Computed values

harmonic transition-state theory on RPBE//rev-vdW-DF2 gives the reaction Ni(acac)2* → Ni(CH3C(O)CHC(CH2)O)(acac)* + H* on Al-terminated Ni2Al3(10-11) (acac: acetylacetonate) a log10 of the forward rate coefficient in s⁻¹ at 200 °C of 3.5, a log10 of the forward rate coefficient in s⁻¹ at 300 °C of 5.0, a log10 of the forward rate coefficient in s⁻¹ at 400 °C of 6.1, a log10(k_rev/s⁻¹) at 300 °C, per site at unit coverages of 2.1 and a log₁₀ of the surface reaction probability per collision from the gas phase at 300 °C of 0.0.